DFT results

[Boltzmann equation in the hybrid HSE06, with Al's mass set to 114.8] Al2WO6 in P4_2/mnm, temperature: 300, grain: 20, mass of: Al, mass: 114.8: direction-averaged κL (20 nm grains, 300 K, HSE06 phonon BTE, one element's mass modified) = 5.44 W m⁻¹ K⁻¹